Simulation summary

triclinic Ta8Nb5 in P-1, neutral Nb-on-Ta antisite defect (Nb_{Ta}) (site 4 of 4), supercell of 26 atoms, under tantalum-rich conditions
functional: HSE06
remark: doubtful: it includes the strain energy of another functional's geometry
formation energy: 0.04 eV

Ti3Pt4Si4 in C2/m, neutral Si vacancy (next to 2 Pt, 1 Si and 6 Ti), 33-atom cell, from the pure elements
functional: rMS-RPBEl
remark: doubtful: it includes the strain energy of another functional's geometry
formation energy: 2.60 eV